monoclinic HfO<sub>2</sub>, Ru-for-Hf substitution, net spin 3 μB at charge +1 and 2 μB at charge 0
functional: DD-r2SCAN
remark: the host also self-traps holes; such values missed their lab check
emission width at 0 K (hole capture at charge 0): 0.49 eV